DFT results

RbNa2SbO4 (I-42m), +3% biaxial strain in the (001) plane | r2SCAN (remark: without LO-TO splitting) | highest Γ-point phonon frequency: 705 1/cm
InGa4P5 (I-4m2), on the lattice of InGa4As5 | r2SCAN (remark: without LO-TO splitting) | highest Γ-point phonon frequency: 338 1/cm
Mg4ZnCd3Hg4 (P-43m), on the lattice of Mg4ZnCd3In4 | PBEsol (remark: without LO-TO splitting) | highest Γ-point phonon frequency: 202 1/cm
CaPtGaAl2 (I4mm) | HSE06 (remark: without LO-TO splitting) | highest Γ-point phonon frequency: 314 1/cm
In3Ga3SSe5 (Cm) | rVV10 (remark: without LO-TO splitting) | highest Γ-point phonon frequency: 290 1/cm
Hf2NbV5S12 (P1) | r2SCAN (remark: without LO-TO splitting) | highest Γ-point phonon frequency: 428 1/cm
C6N4 (P21/c), at 2 GPa | r2SCAN+D3(BJ) (remark: without LO-TO splitting) | highest Γ-point phonon frequency: 2343 1/cm
Rb3CuI2 (Immm) | SG4 (remark: without LO-TO splitting) | highest Γ-point phonon frequency: 76 1/cm